## ZrSn$_{2}$Se$_{6}$ (zirconium tin selenide) in R$\bar{3}$
SCAN+rVV10 results
enthalpy of formation: -0.7 eV per atom

## MoVS4 in P-6m2
hybrid DFT (HSE06) results
remark: doubtful: it includes the strain energy of another functional's geometry
enthalpy of formation: -1.0 eV per atom

## MgZr2Si in P4/mmm
SG4 results
enthalpy of formation: -0.3 eV per atom

## CaAs$_{2}$S$_{4}$ in R$\bar{3}$m
BEEF-vdW results
enthalpy of formation: -0.7 eV per atom

## CaInFeF6 in P3m1
DFT-PBEsol results
enthalpy of formation: -2.5 eV per atom

## Zn$_{6}$Te$_{5}$O in Pm
PBEsol+D3(BJ) results
remark: doubtful: it includes the strain energy of another functional's geometry
enthalpy of formation: -0.4 eV per atom

## YScAlN$_{3}$ (yttrium scandium aluminum nitride) in P3m1
PET-OMat-S (machine-learned potential) results
enthalpy of formation: -1.5 eV per atom

## CoCaPH in R$\bar{3}$m
SOGGA11 results
enthalpy of formation: -0.6 eV per atom

## TaNbRu$_{2}$ intermetallic in Imma
RPA@r²SCAN results
enthalpy of formation: -0.3 eV per atom

## VMnRu$_{2}$ intermetallic in P4/mmm
MACE-MPA-0 (machine-learned potential) results
enthalpy of formation: -0.2 eV per atom

## TaNbMn in Imma
r²SCAN+rVV10 results
enthalpy of formation: 0.0 eV per atom

## Mg3Au2Cu in Cmmm
PET-OMat-S (machine-learned potential) results
enthalpy of formation: -0.4 eV per atom

## HfRb$_{2}$Cl$_{2}$I$_{4}$ in C2/m
DFT-PBEsol results
enthalpy of formation: -1.6 eV per atom

## Zn2Sn2Bi3As in C2
DFT-PBEsol results
enthalpy of formation: 0.1 eV per atom

## HgAs$_{2}$ (mercury arsenide) in Fmmm
DFT (LDA) results
remark: doubtful: it includes the strain energy of another functional's geometry
enthalpy of formation: 0.4 eV per atom

## NaRbZnS$_{2}$ (sodium rubidium zinc sulfide) in P3m1
DFT-PBEsol results
enthalpy of formation: -0.9 eV per atom

## PbSrBa$_{2}$Te$_{2}$S$_{2}$ in P2/m
MS2 results
enthalpy of formation: -1.6 eV per atom

## Au$_{2}$BrI in P$\bar{4}$2$_{1}$m
rVV10 results
enthalpy of formation: -0.3 eV per atom

## Pt$_{2}$AuCu$_{3}$ intermetallic in P4/mmm
SCAN results
remark: doubtful: it includes the strain energy of another functional's geometry
enthalpy of formation: -0.1 eV per atom

## K$_{3}$RbSn$_{2}$As$_{4}$ (potassium rubidium tin arsenide) in Cm
DFT (LDA) results
remark: doubtful: it includes the strain energy of another functional's geometry
enthalpy of formation: -0.4 eV per atom

## MgCd$_{5}$S$_{5}$Se in P3m1
DFT (r2SCAN) results
enthalpy of formation: -0.9 eV per atom

## In2Al in C2/m
SOGGA11 results
enthalpy of formation: 0.1 eV per atom

## SnMgSi$_{2}$Sb$_{4}$ in I$\bar{4}$
DFT (r2SCAN) results
remark: doubtful: it relaxed to a cell whose proportions differ from the given one's by over 8%
enthalpy of formation: 0.1 eV per atom

## Cs$_{2}$CaCl$_{4}$ (cesium calcium chloride) in I4/mmm
DFT (LDA) results
remark: doubtful: it includes the strain energy of another functional's geometry
enthalpy of formation: -2.4 eV per atom

## TaNbWRu$_{3}$ intermetallic in Pm
DFT (r2SCAN) results
enthalpy of formation: -0.2 eV per atom

## CaMgPt2O6 in R3
DFT-PBEsol results
enthalpy of formation: -1.5 eV per atom

## vanadium digermanide in I4/mmm
SCAN results
enthalpy of formation: -0.2 eV per atom

## InSc$_{2}$BN$_{4}$ in R3m
rev-vdW-DF2 results
enthalpy of formation: -0.6 eV per atom

## Cr$_{2}$IrAu$_{5}$ intermetallic in I4/mmm
MACE-MPA-0 (machine-learned potential) results
enthalpy of formation: 0.2 eV per atom

## Au$_{3}$GaAlSb$_{5}$ (gold gallium aluminum antimonide) in R3m
hybrid DFT (HSE06) results
enthalpy of formation: 0.1 eV per atom

## Y$_{8}$Ru$_{2}$CoNi intermetallic in P422
DFT (LDA) results
enthalpy of formation: -0.2 eV per atom

## AlAu$_{2}$Cu$_{9}$ intermetallic in P$\bar{3}$m1
MS-B86bl results
enthalpy of formation: -0.1 eV per atom